Calculated properties

Pb3SnS4 (P21/m), Li substituting for Pb (site 2 of 3), 1 in 12
functional: rev-vdW-DF2
remark: doubtful
substitutional energy: -0.5 eV

trigonal NiHf₆Te₂ (P31m), point defect P_Te, substituted fraction x = 1/6
functional: MACE-MPA-0 (machine-learned potential)
substitutional energy: -1.2 eV

monoclinic Pd₇Ti (C2/m), point defect Cd_Pd (next to 12 Pd), substituted fraction x = 1/28
functional: PBEsol
remark: doubtful: it relaxed to a cell whose proportions differ from the given one's by over 8%
substitutional energy: -0.8 eV

triclinic Zn₄Hg₂S₃Se₃ (P1), point defect P_S (site 2 of 3), substituted fraction x = 1/6
functional: PBEsol
substitutional energy: 1.6 eV

orthorhombic Ge₃Si (Pmm2), point defect As_Ge (next to 4 Ge), substituted fraction x = 1/24
functional: MACE-MPA-0 (machine-learned potential)
substitutional energy: 0.0 eV

triclinic Hg₅MgSeTe₅ (P1), point defect Sb_Te (site 2 of 5), substituted fraction x = 1/15
functional: r2SCAN
substitutional energy: 1.0 eV

hexagonal Zr₂Hf₃Ge₃ (P6₃/mcm), point defect Ti_Zr, substituted fraction x = 1/8
functional: PBEsol
substitutional energy: 0.0 eV

BaCuAs (I41md), S substituting for As, 1 in 10
functional: optB88-vdW
substitutional energy: -0.9 eV

cubic HgMg₃Te₄ (P4̄3m), point defect P_Te, substituted fraction x = 1/16
functional: SCAN+rVV10
remark: doubtful: it includes the strain energy of another functional's geometry
substitutional energy: 1.8 eV

Sc4Ir7Ge6 (Im-3m), Ga substituting for Ge, 1 in 12
functional: HSE06
substitutional energy: 0.2 eV

monoclinic Y₄SiSeS₂ (P2/m), point defect Hf_Y (next to 3 S, 1 Se and 2 Si), substituted fraction x = 1/16
functional: PBEsol
substitutional energy: 1.4 eV

CaSc2Zn9 (C2/m), Al substituting for Zn (site 2 of 3), 1 in 27
functional: PBEsol
substitutional energy: 0.0 eV

monoclinic W₃Ta₃B₄ (Cm), point defect N_B (site 1 of 3), substituted fraction x = 1/12
functional: r²SCAN+rVV10
substitutional energy: 2.1 eV

RbNaMg2Bi2 (P4mm), Be substituting for Mg, 1 in 8
functional: TPSS
remark: doubtful: it includes the strain energy of another functional's geometry
substitutional energy: 1.7 eV

rhombohedral PtCoGe₄ (R3̄m), point defect Ni_Pt, substituted fraction x = 1/4
functional: MACE-MPA-0 (machine-learned potential)
substitutional energy: 0.5 eV

orthorhombic Rh₃Nb₁₃ (Amm2), point defect Pd_Rh (next to 11 Nb and 3 Rh), substituted fraction x = 1/6
functional: PET-OMAD-S (machine-learned potential)
substitutional energy: 0.3 eV